DFT results

1. rhombohedral LaAlO3 in R-3c, Sr–H defect pair (Sr_La–H_i), charge 0, atom: Sr with 1 H at 2.27 Å, 12 O at 2.53 to 2.97 Å and 1 Al at 3.13 Å, part of the defect: r2SCAN QTAIM atomic charge of Sr in the ground state 1.59 e
2. ordered Hf0.5Zr0.5O2 in Pc, F–Sr defect pair (F_O–Sr_Hf), polar orthorhombic phase, Hf and Zr in alternate (001) planes, charge -1, on the O site with 2 Hf at 2.04 to 2.13 Å and 1 Zr at 2.17 Å, atom: Sr with 1 F at 2.26 Å and 7 O at 2.31 to 3.08 Å, part of the defect: r2SCAN QTAIM atomic charge of Sr in the ground state 1.60 e
3. one Sr atom on free-standing pristine monolayer 1T-HfS2, where it lands: r2SCAN+rVV10 Bader charge of Sr 1.57 e, nearest-neighbor Sr–S distance 2.75 Å
4. Sr single atom + V_S(top) in free-standing 1T-TiS2 monolayer, adatom arriving from the upper side, at its relaxed position: r2SCAN+rVV10 Bader charge of Sr 1.61 e, nearest-neighbor Sr–S distance 3.25 Å, nearest-neighbor Sr–Ti distance 3.43 Å